Calculated properties

Tl3In5S4 (P3m1, trigonal) by PET-MAD-S 1.6 (machine-learned potential) → volume 27.3 Å³ per atom
SrCaPI (R3m, rhombohedral) by HSE12s → volume 32.3 Å³ per atom
Hf3WSe5Te3 (P3m1) by rVV10 → volume 26.5 Å³ per atom
ordered Hf0.2Zr0.8S0.6Se1.4 (P3m1, trigonal), +1% uniaxial strain parallel to [11-20] by r2SCAN+rVV10 → volume 24.9 Å³ per atom